Simulation summary

crystal & symmetry & system & theory & mean outward relaxation of the nearest neighbours around the defect [Å] & max. displacement of host atoms [Å] \\
\hline
Ge$_{7}$Se$_{7}$SnTe & #25 & V$_{Se}$ (q = 0) (site 3 of 5), supercell size: 32 atoms & r2SCAN & -0.079 & 0.246 \\
magnesium nickel phosphide (MgNi$_{4}$P$_{2}$) & #136 & P$_{Ni}$ (q = 0), supercell size: 28 atoms & r2SCAN & 0.086 & 0.100 \\
In4Ga2PAs5 & Pmm2 & neutral As vacancy (site 2 of 5), 24-atom cell & r2SCAN & -0.147 & 0.686 \\
barium nickel oxide (Ba$_{2}$NiO$_{4}$) & #139 & V$_{O}$ (q = 0) (next to 1 Ni), supercell size: 35 atoms & r2SCAN & 0.250 & 0.250 \\
Fe-Co-Pt-Ni compound FeCo$_{2}$PtNi$_{4}$ & #99 & Pt$_{Co}$ (q = 0), supercell size: 32 atoms & r2SCAN & 0.049 & 0.066 \\
Cr-Fe-Ni compound CrFeNi$_{6}$ & #123 & Ni$_{Fe}$ (q = 0), supercell size: 32 atoms & r2SCAN & -0.004 & 0.006 \\
Nb2Cr3Al & R-3m & neutral Nb-on-Al antisite, 24-atom cell & r2SCAN & 0.027 & 0.032 \\
Sc4AuAg2In & R-3m & neutral Ag vacancy, 32-atom cell & r2SCAN & -0.038 & 0.123 \\